DFT results

At the r2SCAN meta-GGA level, intermetallic Rh12Ir3Pt (P4/mmm, No. 123) shows a theoretical band gap with SOC of 0.00 eV.

At the r2SCAN meta-GGA level, Sc4AlC2Sb (P-6m2, No. 187) shows a theoretical band gap with SOC of 0.00 eV.